First-principles data

| compound | case | method | remark | result |
|---|---|---|---|---|
| adsorbate-free Ir(111) | N atom (in C6H18HfN3; bonded to 2 C and Hf) of the adsorbed product of the step Hf(NMe2)4 → Hf(NMe2)3* + NMe2*, coverage 0.98 per nm² | PBEsol ΔSCF on r2SCAN+rVV10 geometries | its lab check passed, but had no case like this; the product may have lower forms; the hole is probably overscreened in this small cell | N 1s core-level binding energy relative to EF (calibrated against one experimental peak) 398.13 eV |
| α-cristobalite SiO2(101) with 4.9 single silanols per nm² | N atom (in C6H18HfN3; bonded to 2 C and Hf; one of 3 alike) of the adsorbed product of the step O-H* + HfCp(NMe2)3 → O-Hf(NMe2)3* + CpH, coverage 0.61 per nm² | r2SCAN ΔSCF on r2SCAN+rVV10 geometries | its lab check passed, but had no case like this; the product may have lower forms | N 1s XPS peak position on a binding-energy scale zeroed at the adsorbate-free surface's vacuum level and calibrated with one measured line 403.12 eV |
| OH-terminated m-HfO2(001) (7.6 bridging OH nm⁻²) | N atom (in C8H25HfN4; bonded to H, 2 C and Hf; donating an H bond to O) of reacted Hf(NMe2)4 (turned into C8H25HfN4 (with H from the slab, on Hf and O)), coverage 0.95 per nm² | HSE06 ΔSCF on r2SCAN+rVV10 geometries | its lab check passed, but had no case like this; other products may be lower | N 1s XPS peak position on a binding-energy scale zeroed at the adsorbate-free surface's vacuum level and calibrated with one measured line 404.82 eV |
| β-Si3N4(0001) surface with 6.0 NH2 and 6.0 NH groups per nm² | N atom (in C6H18HfN3; bonded to 2 C and Hf; accepting an H bond from N; one of 3 alike) of the adsorbed product of the step N-H* + HfCp(NMe2)3 → N-Hf(NMe2)3* + CpH, coverage 0.67 per nm² | r2SCAN ΔSCF on r2SCAN+rVV10 geometries | its lab check passed, but had no case like this; the product may have lower forms | N 1s XPS peak position on a binding-energy scale zeroed at the adsorbate-free surface's vacuum level and calibrated with one measured line 401.34 eV; N 1s chemical shift referenced to the substrate's own N 1s line 0.92 eV; N 1s initial-state shift vs. the substrate line 0.57 eV; screening component of the substrate-referenced nitrogen 1s binding-energy shift 0.35 eV |
| adsorbate-free Ru(0001) | N atom (in C5H16NSi2; bonded to H and 2 Si, and to Ru of the surface) of reacted SiMe3(NHSiMe3) (split into C5H16NSi2 (on Ru) and CH3 (on Ru)), coverage 0.99 per nm² | r2SCAN ΔSCF on r2SCAN+rVV10 geometries | its lab check passed, but had no case like this; other products may be lower | N 1s core-level binding energy relative to EF (calibrated against one experimental peak) 397.95 eV |
| gaseous benzotriazole | N atom (bonded to N and C), isolated molecule | HSE06 ΔSCF on r2SCAN+rVV10 geometries | - | N 1s BE (vs. E_vac, one-point calibration to experiment) 405.31 eV; ΔBE(N 1s) vs. gas-phase NH3 (reference N bonded to 3 H) -0.21 eV |
| bare CoSi2(111), ending in a Si-Co-Si trilayer | N atom (bonded to 2 C and Sn, and to Si of the surface; N-C 1.48 to 1.49 Å, N-Sn 2.33 Å, N-surface Si 1.94 Å) of intact adsorbed Sn(NMe2)4, coverage 0.91 per nm² | RPBE ΔSCF on r2SCAN+rVV10 geometries | its lab check passed, but had no case like this; partly dissociated, with a bond stretched by over 18%; at best metastable, as a reacted form is lower | N 1s core-level binding energy relative to EF (calibrated against one experimental peak) 399.18 eV |
| adsorbate-free Mo(110) | N atom (in C8H24N4Ta; bonded to 2 C and Ta; one of 2 alike) of reacted Ta(NMe2)5 (split into C8H24N4Ta (on Mo) and C2H6N (on Mo)), coverage 0.89 per nm² | PBEsol ΔSCF on r2SCAN+rVV10 geometries | its lab check passed, but had no case like this; other products may be lower; the hole is probably overscreened in this small cell; a charge-transfer final state, so the main line may lie higher | N 1s core-level binding energy relative to EF (calibrated against one experimental peak) 398.24 eV |
| pristine MgO (100) facet | N atom (bonded to 2 C and Si, and to Mg of the surface) of intact adsorbed SiMe3(NMe2), coverage 0.71 per nm² | PBEsol ΔSCF on r2SCAN+rVV10 geometries | its lab check passed, but had no case like this | N 1s XPS peak position on a binding-energy scale zeroed at the adsorbate-free surface's vacuum level and calibrated with one measured line 403.84 eV |
| AlN(0001), with NH2 on three in four of the top Al atoms and NH3 on the rest | surface N atom (bonded to H, N and Al; accepting 2 H bonds from N, donating an H bond to N; level with the adsorbate-free surface's top heavy atom) beside reacted XeF2 (split into Xe (with no bond to the surface), F (with no bond to the surface) and F (on Al)), coverage 1.00 per nm² | PBEsol ΔSCF on r2SCAN+rVV10 geometries | its lab check passed, but had no case like this; the slab has an unscreened polarization field; the slab's own field lowers the top's lines by roughly 0.55 eV against the substrate's; other products may be lower | N 1s XPS peak position on a binding-energy scale zeroed at the adsorbate-free surface's vacuum level and calibrated with one measured line 402.24 eV; N 1s chemical shift referenced to the substrate's own N 1s line 1.40 eV |
| bare amorphous InGaZnO4 | N atom (bonded to 2 C and Zr) of intact adsorbed ZrCp(NMe2)3, coverage 0.86 per nm² | HSE06 ΔSCF on r2SCAN+rVV10 geometries | its lab check passed, but had no case like this; one small patch, and a learned potential made the glass; at best metastable, as a reacted form is lower | N 1s XPS peak position on a binding-energy scale zeroed at the adsorbate-free surface's vacuum level and calibrated with one measured line 403.35 eV |
| pristine TiN (100) facet | surface N atom (bonded to 5 Ti, and to Al of the adsorbate; 0.1 Å above the adsorbate-free surface's top heavy atom) beside intact adsorbed AlMe2(OiPr), coverage 0.86 per nm² | PBEsol ΔSCF on r2SCAN+rVV10 geometries | its lab check passed, but had no case like this | N 1s core-level binding energy relative to EF (calibrated against one experimental peak) 397.33 eV; N 1s chemical shift referenced to the substrate's own N 1s line -0.10 eV |